First-principles data

formula; functional; remark; result
tetragonal CdSnP2 (100)/tetragonal MgSiAs2 (001) heterointerface; HSE06 hybrid DFT; not checked against measurements; valence band offset Ev(CdSnP2) − Ev(MgSiAs2) -0.02 eV
R-3m Ge4As2Te7(0001) on R3m InSe(0001); r2SCAN+rVV10 with HSE06 band edges; -; "valence band offset Ev(Ge4As2Te7) − Ev(InSe) 1.23 eV; conduction band offset Ec(Ge4As2Te7) − Ec(InSe) 0.23 eV"
zinc-blende BeTe (100)/tetragonal Pb2ZrTiO6 (110) [perovskite (100)] heterointerface; r2SCAN+rVV10 with HSE06 band edges; -; "valence band offset Ev(BeTe) − Ev(Pb2ZrTiO6) 1.98 eV; conduction band offset Ec(BeTe) − Ec(Pb2ZrTiO6) 1.25 eV"
rhombohedral BaTiO3 (11-20)/monoclinic AlGa3N4 (010) [wurtzite (11-20)] heterointerface; r2SCAN+rVV10 with HSE06 band edges; -; "valence band offset Ev(BaTiO3) − Ev(AlGa3N4) -1.54 eV; conduction band offset Ec(BaTiO3) − Ec(AlGa3N4) -1.61 eV"
pyrite-type PtAs2 (110)/tetragonal CuInSe2 (110) heterointerface; r2SCAN+rVV10 with HSE06 band edges; -; valence band offset Ev(PtAs2) − Ev(CuInSe2) 0.21 eV
tetragonal Cu2S (102)/rhombohedral Sb2TeSe2 (0001) heterointerface; r2SCAN+rVV10 with HSE06 band edges; this method missed its lab check; "valence band offset Ev(Cu2S) − Ev(Sb2TeSe2) 0.11 eV; conduction band offset Ec(Cu2S) − Ec(Sb2TeSe2) 1.10 eV"
hexagonal MoS2 (0001)/rhombohedral BiAlO3 (11-20) heterointerface; r2SCAN+rVV10 with HSE06 band edges; -; "valence band offset Ev(MoS2) − Ev(BiAlO3) 0.57 eV; conduction band offset Ec(MoS2) − Ec(BiAlO3) -1.54 eV"
tetragonal Bi2OS2 (001)/rhombohedral BaTiO3 (11-20) heterointerface; r2SCAN+rVV10 with HSE06 band edges; -; "valence band offset Ev(Bi2OS2) − Ev(BaTiO3) 2.23 eV; conduction band offset Ec(Bi2OS2) − Ec(BaTiO3) -0.77 eV"